Simulation summary

reaction Ti(CH3)2Cp2* → Ti(CH3)2(Cp)* + (Cp)* on Si-terminated C54-TiSi2(111) precovered with 13.2 H per nm², 1.82 nm² cell by rev-vdW-DF2 (remark: this method missed its lab check on clean surfaces' barriers; the layer has a lower arrangement that the search missed; the surface itself rearranges; counts from the reactant's rearranged layer; the top may be too high, as its layer is in a higher form than the reactant's; the search may have missed a lower arrangement of the layer; may include a further rebuilding of the surface; a lower path may have been missed) => energy of the transition state relative to the gas-phase reactant 1.22 eV
bixbyite In$_2$O$_3$ in Ia$\bar{3}$, Ir$_{\mathrm{In}}$ defect, on the In site with 6 O neighbours at a mean 2.18 Å, net spin 3 μB at charge +3 and 2 μB at charge +2 by HISS (remark: the host itself traps this carrier about as well; this method missed its lab check) => transition level above valence band (+3/+2) 0.50 eV, transition level below conduction band (+3/+2) 3.04 eV
HCHO(ads) on PhEt/Ru(0001) (PhEt coverage 1.3 nm⁻²), 1.59 nm² cell, PhEt: ethylbenzene by RPBE//rev-vdW-DF2 (remark: the same calculation in rev-vdW-DF2 missed its lab check on clean surfaces) => adsorption energy (negative if bound) -0.51 eV
scission of surface-bound CH$_3$OH into surface-bound CH$_3$ and OH on Ir(211) predosed with F to 12.8 atoms/nm², 1.09 nm² cell by harmonic transition-state theory on RPBE//rev-vdW-DF2 (remark: the layer rearranges into a higher form than its reference, and a lower one may exist; the barrier may be far too high, as the path may not begin at the reactant's lowest pose) => log10 of the backward rate constant in s⁻¹ (300 °C, per site at unit coverages) 8.3
Sb$_2$Te$_3$, antimony recoil atom, tetradymite structure, bonded to 6 Te, 140-atom cell at 0 K, at r2SCAN+rVV10's lattice, kicked along [-1 0.13 0.87 0.07], 18° from pointing at a bonded neighbour, on a line that passes 0.9 Å from the Te atom 2.8 Å ahead by r2SCAN molecular dynamics => greatest kinetic energy of any other atom (after a recoil of 24.8 eV) 15.8 eV, greatest kinetic energy of any other atom (after a recoil of 29.7 eV) 18.8 eV, greatest kinetic energy of any other atom (after a recoil of 32.6 eV) 20.4 eV, greatest kinetic energy of any other atom (after a recoil of 35.7 eV) 22.2 eV
TS of the ligand exchange Ti(CH$_3$)Cl$_3$(g) + SiH(CH$_3$)$_3$(g) → TiH(CH$_3$)Cl$_2$(g) + SiCl(CH$_3$)$_3$(g), singlet path by ωB97X-D3(BJ) => Ti-Cl distance (breaking bond) 2.38 Å, Ti-Cl Mayer bond order (breaking bond) 0.67, Si-H distance (breaking bond) 1.70 Å, Si-H Mayer bond order (breaking bond) 0.35, Ti-H distance (forming bond) 1.71 Å, Ti-H Mayer bond order (forming bond) 0.56
bare W(110), ordered monolayer of the sulfonic acid C18H38O3S (R-SO3H → RSO3* + ½ H2, R = octadecyl), 4.04 molecules per nm², 2 per cell by rev-vdW-DF2 (remark: this kind of calculation missed its lab check; such tilts were far too large) => mean tilt of the tails from the surface normal 46 degrees
monoclinic ZrO$_2$ in P2$_1$/c, nearest-neighbor Nb$_{\mathrm{Zr}}$–C$_{\mathrm{O}}$ pair, charge -2, spin 1/2, on the O site with 4 Zr at a mean 2.21 Å, about C1 symmetry, nucleus: Nb with 1 C at 2.02 Å and 6 O at 2.10 to 2.33 Å, part of the defect and with the most spin by PBEsol on HSE06 geometries => net spin on the atom (in its Voronoi cell) 0.540 electrons
($\bar{1}$11) face of monoclinic-phase HfO$_2$ hydroxylated to 2.3 terminal and 2.3 bridging OH nm⁻² with 2.3 coadsorbed H$_2$O nm⁻², C atom (bonded to 3 H and N; one of 8 alike) of intact adsorbed Hf(NMe2)4, coverage 0.76 per nm² by PBEsol ΔSCF on r2SCAN+rVV10 geometries (remark: its lab check passed, but had no case like this; at best metastable, as a reacted form is lower; a bond of the surface opens) => core-level C 1s binding energy (from the vacuum level of the adsorbate-free surface, calibrated to one measured line) 290.00 eV
OH⁻-mediated Si–P bond cleavage in Si(OH)$_3$–PH$_2$ in water, a cluster model of phosphorus-doped silicon, 3 further explicit waters, etchant at 1 mol/L, associative path by ωB97M-V/SMD//B3LYP-D4 (remark: this method missed its lab check) => gas-phase electronic part of the Gibbs energy barrier at 25 °C 42.0 kJ/mol, continuum solvation part of the Gibbs energy barrier at 25 °C 7.0 kJ/mol, zero-point part of the Gibbs energy barrier at 25 °C -1.6 kJ/mol, thermal enthalpy part of the Gibbs energy barrier at 25 °C -2.6 kJ/mol, entropic (-TΔS) part of the Gibbs energy barrier at 25 °C 7.4 kJ/mol
free-standing (100) nanosheet of β-Ga$_2$O$_3$ (C2/m) containing 6 layers of cations, indexed on a 12.2 × 3.0 × 5.8 Å cell, 2×1 cell, bare, doped with 2 Mg for Ga and 1 O vacancy per 35 Å² cell, dopants in the second cation layer by LDA on r2SCAN+rVV10 geometries (remark: not checked against measurements) => solution energy (taking up rock-salt MgO and giving off β-Ga2O3) 0.888 eV per Mg, change on doping in the vacuum-level step (face near the dopants minus far face) -0.42 eV
bare (110)-oriented tantalum surface, Cl atom (bonded to 3 Ta of the surface) of the adsorbed product of the step HfCl4 → HfCl3* + Cl*, coverage 0.81 per nm² by PBEsol ΔSCF on r2SCAN+rVV10 geometries (remark: its lab check passed, but had no case like this; the product may have lower forms) => core-level Cl 2p3/2 binding energy (from the Fermi level, calibrated to one measured line) 199.76 eV
Si-C scission of Si(OH)$_3$-CH$_2$F by undissociated HF in water, modelling a low-k film before or after plasma exposure, 3 further explicit waters, etchant at 1 mol/L, an alternative to the lowest path found, associative path by LC-ωPBE-D3(BJ)/SMD//B3LYP-D4 (remark: this method missed its lab check) => Gibbs energy barrier at 25 °C (largest rise from the reactants or any minimum reached first) 157.9 kJ/mol
SiMe3Cl adsorbed on hydroxylated α-Al2O3(0001), with 5.1 terminal OH and 5.1 bridging OH per nm², coverage 0.73 per nm², reacted: split into SiC3H9 (on O) and Cl (on Al), 1 Si-Cl bond opened by r2SCAN+rVV10 (remark: not checked against measurements; other products may be lower) => reactive adsorption energy from the gas (negative if exothermic) -1.57 eV
amorphous oxide with a metal composition of In:Ga:Zn = 10:1:1, Ga atom (bonded to 4 O; 3.80 Å from the defect) at an O vacancy (charge 0; the missing O was bonded to 2 In and 1 Ga; nearest metals In at 1.7 Å, Ga at 1.8 Å, In at 2.6 Å, Zn at 3.7 Å and Ga at 3.8 Å) by LAK on r2SCAN geometries (remark: such values missed their lab check; a learned potential made the glass) => quadrupole coupling C_Q of ⁷¹Ga 15.0 MHz
amorphous oxide of Ga and Zn in the atomic ratio 5:1, O atom (bonded to 3 Ga and 1 Zn; 3.76 Å from the defect) at an O vacancy (charge +2; the missing O was bonded to 3 Ga; nearest metals Ga at 2.2 Å, Ga at 2.4 Å, Ga at 2.5 Å, Ga at 2.5 Å and Ga at 2.8 Å) by HSE06 on r2SCAN geometries (remark: such values missed their lab check; a learned potential made the glass; includes a lasting rearrangement of the glass) => quadrupole coupling C_Q of ¹⁷O 3.65 MHz
beta-Ga2O3 in C2/m, Fe on Ga's site next to Li on Ga's site, charge 0, spin 5/2, on the Ga site with 4 O at a mean 1.84 Å and the Ga site with 6 O at a mean 2.00 Å, about C1 symmetry by HSE06 hybrid DFT => net spin on all the Fe atoms 3.56 electrons, net spin on all the Ga atoms 0.02 electrons, net spin on all the Li atoms 0.00 electrons, net spin on all the O atoms 1.42 electrons
Y atom occupying the B lattice site of a freestanding h-BN single layer by rev-vdW-DF2 (remark: the electrons may not be bound; the conduction band edge is a weakly bound state; such values missed their lab check) => transition level below conduction band (0/-1) 0.38 eV
VN in P$\bar{6}$m2, Zn diffusion by exchange with a vacancy, on N's site, paired with a vacancy of N by PBEsol on r2SCAN geometries (remark: not checked against measurements; a structure wasn't relaxed in its final electronic state) => solute-vacancy binding energy (positive if they attract) 0.42 eV
a (110) superlattice of rock-salt MgO and ZnO, 2 and 2 cation planes in turn, stress-free by DFT-LDA (remark: not checked against measurements) => energy relative to 0.5 rock-salt MgO + 0.5 wurtzite ZnO 98.9 meV per formula unit
polar orthorhombic (Pca21) Hf0.5Zr0.5O2 with Al on 6.25% of the cation sites and H on 3.12% of the anion sites, stress-free, one quasi-random Hf15Zr15Al2O62H2 cell by HSE06 hybrid DFT (remark: not checked against measurements) => mean optical permittivity 4.50
the gas-phase reaction Ru(chd)(CO)2 + Si(OH)(NH2)3 → RuH(OSi(NH2)3)(chd)(CO)2, second reactant: a molecular model of a silanol on nitride; surface modeled: silicon nitride; chd: 1,3-cyclohexadiene by ωB97X-D3(BJ) (remark: the new group bends back onto the metal, which a surface may not allow) => zero-point contribution to the reaction enthalpy 2.9 kJ/mol
initially bare Si(111), with adatoms and rest atoms (2×2), after adsorbing 3.9 Cl per nm², 1.53 nm² cell by HSE06//r2SCAN+rVV10 (remark: r2SCAN+rVV10 missed its lab check on level shifts) => highest occupied level of the slab's upper half (relative to vacuum) -5.93 eV, lowest unoccupied level of the slab's upper half (relative to vacuum) -4.57 eV
CaF$_2$ in Fm$\bar{3}$m, Y$_{\mathrm{Ca}}$ defect, net spin 1 μB at charge 0 and 0 μB at charge -1, in a metastable form at charge -1 by HISS (remark: one charge is never the lowest (negative U); one charge would lose its carrier to a band; such values missed their lab check) => relaxation energy (charge 0, from the geometry of charge -1) 1.56 eV, Huang Rhys factor (charge 0, from the geometry of charge -1) 40, effective phonon energy (charge 0, along the 0/-1 configuration coordinate) 33 meV, effective phonon energy (charge -1, along the 0/-1 configuration coordinate) 36 meV, emission width at 0 K (hole capture at charge -1) 0.63 eV